Computed values

GeSi3 [P3m1], at 1 GPa
functional: GW (G0W0@LDA)
calculated VBM–CBM gap: 0.82 eV

ordered W0.25Mo0.75S2 [Pmm2], +1.5% isotropic strain within the (010) plane
functional: HSE06@PBE
calculated VBM–CBM gap: 1.15 eV

GaAl2AsSb2 [Cm]
functional: WC
calculated VBM–CBM gap: 0.76 eV

h-BN [P63/mmc], -0.5% biaxial strain in the (0001) plane
functional: non-SCC DFTB+LJ (tight binding)
calculated VBM–CBM gap: 3.41 eV
experiment: unstrained BN (hexagonal, P63/mmc): band gap = 5.8 eV (298 K)